DFT results

## InGaZnO4 (amorphous, quench rate = 270 K/ps), O atom (bonded to 1 In, 1 Ga and 1 Zn; 3.46 Å from the defect) at an O vacancy holding one H (charge -1; as H on metal; the missing O was bonded to 2 In and 1 Zn; nearest metals In at 1.9 Å, In at 2.0 Å, In at 2.6 Å, Ga at 3.2 Å and Ga at 3.3 Å)
HSE06 on r²SCAN geometries results
remark: such values missed their lab check; a learned potential made the glass; metals trap two of the electrons, and in HSE06 such forms are almost never as stable as charge +1; includes a lasting rearrangement of the glass
¹⁷O quadrupole coupling C_Q (eQV_zz/h): 4.42 MHz

## non-crystalline In-Ga oxide of metal composition In:Ga = 3:1, O atom (bonded to 3 In at 2.02 to 2.18 Å), quenched sample no. 1, free of defects
r²SCAN results
remark: such values missed their lab check; a learned potential made the glass
¹⁷O quadrupole coupling C_Q (eQV_zz/h): 4.58 MHz
asymmetry parameter of the nuclear quadrupole interaction: 0.29

## non-crystalline In-Zn oxide of metal composition In:Zn = 1:1, O atom (bonded to 1 In and 3 Zn; 3.02 Å from the defect) at an O vacancy (charge 0; the missing O was bonded to 3 In and 1 Zn; nearest metals Zn at 1.8 Å, In at 2.0 Å, In at 2.5 Å, In at 2.7 Å and Zn at 2.8 Å)
HSE06 on r²SCAN geometries results
remark: such values missed their lab check; a learned potential made the glass
¹⁷O quadrupole coupling C_Q (eQV_zz/h): 4.19 MHz